Calculated properties

DFT (r2SCAN) predicts that monoclinic Rb2PdSSe (Cm) (remark: doubtful) has an electron effective mass m* of 0.73 m₀.

GFN1-xTB (tight binding) gives willemite-II Si3N4 (+1.5% isotropic strain within the (001) plane) an electron effective mass m* of 0.74 m₀. Measurements on Si3N4 (amorphous) find an electron mass of 0.5 m_e (film, approximate value).

mBJ gives tetragonal ordered PbZr0.5Ti0.5O3 (P4/mmm) (remark: doubtful) an electron effective mass m* of 1.02 m₀.

DFT-PBEsol predicts that orthorhombic Cs2PbTe2 (Ibam) (+2.4% biaxial (001) strain at constant perpendicular cell length) (remark: doubtful) has an electron effective mass m* of 1.26 m₀.

PBEsol+D3(BJ) gives CF4 phase II (under 1 GPa) an electron effective mass m* of 1.63 m₀.

DFT (r2SCAN) predicts that rhombohedral TlSbSeTe (R3m) (remark: doubtful: the gap is so narrow that the bands may be inverted) has an electron effective mass m* of 0.11 m₀.

DFT-PBEsol predicts that orthorhombic LiAlHf2O6 (Pmm2) (with the lattice vectors of LiAlTi2O6) has an electron effective mass m* of 0.50 m₀.

hybrid DFT (HSE06) predicts that orthorhombic ordered Ba0.5Sr0.5Sn2O3 (Amm2) has an electron effective mass m* of 0.23 m₀.

r2SCAN+D4 gives triclinic C18H14O2Se2 (P-1) (+3% isotropic strain within the (001) plane) (remark: doubtful) an electron effective mass m* of 1.01 m₀.

hybrid DFT (HSE06) gives RbMg4As3 (P4/mmm) (on the lattice of RbMg4Sb3) an electron effective mass m* of 0.15 m₀.

DFT (r2SCAN) gives SiO2 (Ama2) (at 16 GPa) an electron effective mass m* of 0.49 m₀. As measured, SiO2 (amorphous) has an electron mass of 0.5 m_e (film, tunnelling effective mass, thermally grown thin oxide, Fowler-Nordheim tunnelling).

HISS+SOC gives orthorhombic ordered Mg0.2Hg0.8Se0.2Te0.8 (Imm2) an electron effective mass m* of 0.05 m₀.

DFT-PBEsol predicts that orthorhombic SrSnO3 (Imma) has an electron effective mass m* of 0.35 m₀.

rVV10 predicts that C5H4P2O3Se2 (P-1) (remark: doubtful: the cell isn't fully relaxed) has an electron effective mass m* of 2.53 m₀.

DFT (r2SCAN) gives orthorhombic CsGaTe2 (Ama2) an electron effective mass m* of 0.76 m₀.

r2SCAN+D3(BJ) predicts that monoclinic C10H6Ga2F4N4 (C2/m) (uniaxially strained by -1.5% along [001]) (remark: doubtful) has an electron effective mass m* of 3.78 m₀.

HSE06+D3 gives trigonal CaAt2 (P-3m1) (+1% isotropic strain within the (0001) plane) an electron effective mass m* of 0.21 m₀.

r2SCAN+rVV10 predicts that LaLuV2O8 (I-4m2) (-2.4% biaxial strain in the (100) plane) has an electron effective mass m* of 1.18 m₀.

DFT-PBEsol gives rhombohedral Sc2CO (R-3m) an electron effective mass m* of 0.40 m₀.

HLE17 gives trigonal ZrP2O6H2 (P-3m1) (remark: doubtful) an electron effective mass m* of 1.58 m₀.

rev-vdW-DF2 predicts that GaAlTe3 (Cmc21) has an electron effective mass m* of 0.23 m₀.

DFT (r2SCAN) predicts that rhombohedral ZnAlSbS (R3m) (remark: doubtful: the gap is so narrow that the bands may be inverted) has an electron effective mass m* of 0.16 m₀.

optB86b-vdW predicts that orthorhombic Pb2CdS2Se (Imm2) (sheared by +2.25% between the [001] and [100] axes) has an electron effective mass m* of 0.18 m₀.

DFT-PBEsol gives monoclinic MgCrF5 (C2/c) (with the lattice vectors of MnCrF5) (remark: doubtful) an electron effective mass m* of 2.28 m₀.